Computed values

Compound & Symmetry & System & Theory & Remark & Defect formation enthalpy ΔH$_{f}$ [eV] \\
\hline
ScAgP$_{2}$O$_{7}$ & C2, #5 & neutral Cu$_{i}$ defect, 33-atom supercell, elemental reference states & DFT (r2SCAN) & doubtful: it includes the strain energy of another functional's geometry & 4.1 \\
ZrTaC$_{2}$ & P3m1, #156 & neutral V$_{Zr}$ defect (site 2 of 3), 36-atom supercell, elemental reference states & DFT (r2SCAN) & - & 7.6 \\
TaMo$_{2}$Si$_{6}$ & C222, #21 & neutral V$_{Si}$ defect (next to 2 Mo, 5 Si and 3 Ta), 36-atom supercell, elemental reference states & PET-MAD-S 1.6 (machine-learned potential) & - & 1.3 \\
BaPtPd2 & C2/m & neutral N interstitial, 36-atom cell, from the pure elements & r²SCAN+rVV10 & doubtful: it includes the strain energy of another functional's geometry & 1.1 \\
PtAgBi$_{6}$ & R$\bar{3}$, #148 & neutral Pt$_{Ag}$ defect, 32-atom supercell, elemental reference states & DFT-PBEsol & - & -0.9 \\
Y$_{2}$PtZn$_{5}$ & P2$_{1}$/m, #11 & neutral Zn$_{Pt}$ defect, 32-atom supercell, elemental reference states & PET-MAD-S 1.6 (machine-learned potential) & - & 1.3 \\
Ga7P3As4 & Imm2 & neutral As vacancy (site 2 of 4), 28-atom cell, from the pure elements & r²SCAN+SOC & doubtful: it includes the strain energy of another functional's geometry & 3.4 \\
Ti$_{4}$SnSiN$_{2}$ & P$\bar{6}$m2, #187 & neutral Sn$_{Ti}$ defect (site 2 of 2), 32-atom supercell, elemental reference states & DFT-PBEsol & - & 5.4 \\
MgSc$_{3}$Au$_{2}$ & Pmc2$_{1}$, #26 & neutral V$_{Mg}$ defect, 24-atom supercell, elemental reference states & DFT-PBEsol & - & 1.9 \\
In2NP & Cm & neutral O interstitial, 36-atom cell, from the pure elements & r²SCAN+rVV10 & - & -1.6 \\
Sn$_{2}$Si$_{4}$C$_{5}$Ge & P2, #3 & neutral V$_{C}$ defect (site 2 of 3), 48-atom supercell, elemental reference states & DFT (r2SCAN) & - & 1.5 \\
Cd8S5SeTe2 & Pmm2 & neutral Te vacancy, 32-atom cell, from the pure elements & DFT (r2SCAN) & - & 2.7 \\